Simulation summary

14H-silicon carbide (space group P3m1) by DFT-PBEsol -> electron effective mass 0.46 m_0; vs experiment: SiC (phase not stated): electron mass = 0.6 m_e
C$_6$H$_{12}$N$_2$O$_8$ (space group P$\bar{1}$), pressure: 6 GPa by HISS (remark: doubtful) -> electron effective mass 3.16 m_0
Al2Te2S3 (space group C2/m) by optB86b-vdW (remark: doubtful) -> electron effective mass 0.57 m_0
Lu$_3$Ga$_2$Al$_2$N$_7$ (space group R3m) by BEEF-vdW -> electron effective mass 0.31 m_0
SiSSe (space group P2$_1$/c), +1% [001] uniaxial strain by rMS-RPBEl -> electron effective mass 0.78 m_0
PbHgS$_2$ (space group P2$_1$/m) by r2SCAN+rVV10 -> electron effective mass 0.18 m_0
ScNbO4 (space group P-4m2), on the lattice of YNbO4 by WC (remark: doubtful) -> electron effective mass 0.59 m_0
C4Cl3CoO4Ge (space group R3), at 1.5 GPa by rVV10 -> electron effective mass 1.88 m_0